Calculated properties

When a 2D slab of MgI₂ (-1.6% uniaxial strain in its plane, at right angles to a shortest lattice vector) is calculated with vdW-DF-cx, the E_strained − E_unstrained is 1.181 meV/atom and the uniaxial stress (tension positive) is -0.499 N/m. When ScTaO₄ in Cmc2₁, no. 36 (+2.4% uniaxial strain along [100]) is calculated with r2SCAN, the E_strained − E_unstrained is 4.659 meV/atom and the uniaxial stress (tension positive) is 5.183 GPa. We ran PBE on Na₂HgO₂ in I4/mmm, no. 139 (+3.6% shear strain between [100] and [001]) and found that its E_strained − E_unstrained is 0.875 meV/atom and its shearing stress is 0.459 GPa. When InAl₂N₃ in P3m1, no. 156 (-1% uniaxial strain along [1-100]) is calculated with PBEsol, the E_strained − E_unstrained is 0.941 meV/atom and the uniaxial stress (tension positive) is -2.346 GPa. When Ba₂SnTiO₆ in Amm2, no. 38 (+3% uniaxial strain along [010]) is calculated with rigid-ion Morse (force field) (remark: doubtful), the E_strained − E_unstrained is 8.431 meV/atom and the uniaxial stress (tension positive) is 6.571 GPa. We ran PBEsol on GeSi2O6 in C222 (-1.5% biaxial strain in the (001) plane) and found that its E_strained − E_unstrained is 2.594 meV/atom and its direction-averaged in-plane stress σip (positive for tension) is -1.715 GPa. When t-Te (-1.5% uniaxial strain along [11-20]) is calculated with PET-OMAD-S (machine-learned potential), the E_strained − E_unstrained is 0.838 meV/atom and the uniaxial stress (tension positive) is -0.450 GPa. We ran LDA on W₃MoS₂Se₆ in Pm, no. 6 (+1.5% uniaxial strain along [010]) and found that its E_strained − E_unstrained is 2.614 meV/atom and its uniaxial stress (tension positive) is 2.841 GPa. We ran PET-OMAD-S (machine-learned potential) on Ta₆CN₂ in P312, no. 149 (+1.2% uniaxial strain along [0001]) and found that its E_strained − E_unstrained is 1.930 meV/atom and its uniaxial stress (tension positive) is 3.758 GPa. When BaCaMg₂Zn₂ in Amm2, no. 38 (+2% biaxial strain in the (100) plane) is calculated with MACE-MPA-0 (machine-learned potential), the E_strained − E_unstrained is 3.090 meV/atom and the direction-averaged in-plane stress σip (positive for tension) is 0.904 GPa. We ran EAM (force field) on NiCu₂Al in R3̄m, no. 166 (+2.25% uniaxial strain along [0001], other dimensions held) and found that its E_strained − E_unstrained is 3.248 meV/atom and its uniaxial stress (tension positive) is 3.619 GPa. We ran PBEsol on SnGe₃Se₄ in Cm, no. 8 (+2.25% shear strain between [001] and [010]) and found that its E_strained − E_unstrained is 1.861 meV/atom and its shearing stress is 1.266 GPa. When Sn₅Ge₃O₈ in Imm2, no. 44 (+1.5% biaxial strain in the (001) plane) is calculated with rVV10, the E_strained − E_unstrained is 3.919 meV/atom and the direction-averaged in-plane stress σip (positive for tension) is 2.344 GPa. We ran PBE on NaSrIn3P4 in P-43m (+3% biaxial strain in the (001) plane, other dimensions held) and found that its E_strained − E_unstrained is 14.52 meV/atom and its direction-averaged in-plane stress σip (positive for tension) is 2.562 GPa. When a sheet of Pt3S3Te2Se (+1% biaxial strain in its plane) is calculated with PBE, the E_strained − E_unstrained is 1.869 meV/atom and the average in-plane stress σ2D (+ tensile, − compressive) is 0.847 N/m. When Al₂PAs in R3m, no. 160 (+1.2% biaxial strain in the (0001) plane) is calculated with PBEsol, the E_strained − E_unstrained is 3.198 meV/atom and the direction-averaged in-plane stress σip (positive for tension) is 1.992 GPa. We ran PBEsol on In₃GaN₄ in Cm, no. 8 (+2.4% biaxial strain in the (100) plane) and found that its E_strained − E_unstrained is 13.18 meV/atom and its direction-averaged in-plane stress σip (positive for tension) is 6.045 GPa. We ran PET-OMat-S (machine-learned potential) on HfTi₄V₂N₇ in R3m, no. 160 (-2.25% biaxial strain in the (0001) plane, other dimensions held) and found that its E_strained − E_unstrained is 19.68 meV/atom and its direction-averaged in-plane stress σip (positive for tension) is -15.20 GPa. We ran PET-OMat-S (machine-learned potential) on B20 NiSi in P213 (+2% biaxial strain in the (001) plane) and found that its E_strained − E_unstrained is 4.333 meV/atom and its direction-averaged in-plane stress σip (positive for tension) is 3.192 GPa. We ran PET-MAD-S 1.6 (machine-learned potential) on PbGeSi14 in P-42m (+1% biaxial strain in the (100) plane) and found that its E_strained − E_unstrained is 1.865 meV/atom and its direction-averaged in-plane stress σip (positive for tension) is 1.350 GPa. We ran SevenNet-0 (machine-learned potential) on MgZnO₂ in P3m1, no. 156 (+3% biaxial strain in the (0001) plane) and found that its E_strained − E_unstrained is 12.91 meV/atom and its direction-averaged in-plane stress σip (positive for tension) is 5.324 GPa. When rhombohedral Al₄C₃ (+1% uniaxial strain along [0001]) is calculated with PBE+D3(BJ), the E_strained − E_unstrained is 1.410 meV/atom and the uniaxial stress (tension positive) is 3.689 GPa. When bixbyite In₂O₃ (-1% biaxial strain in the (001) plane) is calculated with r2SCAN, the E_strained − E_unstrained is 2.229 meV/atom and the direction-averaged in-plane stress σip (positive for tension) is -2.528 GPa. When HfGe4SiN8 in C2/m (-0.75% uniaxial strain along [001]) is calculated with PET-OMat-S (machine-learned potential), the E_strained − E_unstrained is 0.687 meV/atom and the uniaxial stress (tension positive) is -2.835 GPa. We ran PW91 on rhombohedral BaTiO₃ (-1.5% uniaxial strain along [0001]) and found that its E_strained − E_unstrained is 2.163 meV/atom and its uniaxial stress (tension positive) is -3.197 GPa. When InGaAsSb in Pmm2, no. 25 (-0.75% biaxial strain in the (010) plane) is calculated with PBEsol, the E_strained − E_unstrained is 1.116 meV/atom and the direction-averaged in-plane stress σip (positive for tension) is -0.798 GPa. When Al₂ScInN₄ in P2/m, no. 10 (+1.6% uniaxial strain along [001]) is calculated with PBEsol, the E_strained − E_unstrained is 3.017 meV/atom and the uniaxial stress (tension positive) is 6.058 GPa. We ran SevenNet-0 (machine-learned potential) on HfTi₃NbN₅ in R3m, no. 160 (+1% biaxial strain in the (0001) plane) and found that its E_strained − E_unstrained is 1.726 meV/atom and its direction-averaged in-plane stress σip (positive for tension) is 2.719 GPa. We ran PBEsol on Si2CN4 in Aea2 (+1.2% biaxial strain in the (001) plane) and found that its E_strained − E_unstrained is 4.398 meV/atom and its direction-averaged in-plane stress σip (positive for tension) is 4.824 GPa. We ran r2SCAN on BaSrHf₂O₆ in P4/mmm, no. 123 (+1.5% shear strain between [110] and [001]) and found that its E_strained − E_unstrained is 0.928 meV/atom and its shearing stress is 1.411 GPa. When a 2D slab of WMoO₆ (+3% biaxial strain in its plane) is calculated with PBE, the E_strained − E_unstrained is 14.81 meV/atom and the average in-plane stress σ2D (+ tensile, − compressive) is 4.169 N/m. When SiGe in Pmma, no. 51 (-2.4% biaxial strain in the (100) plane) is calculated with r2SCAN+rVV10, the E_strained − E_unstrained is 16.04 meV/atom and the direction-averaged in-plane stress σip (positive for tension) is -5.152 GPa.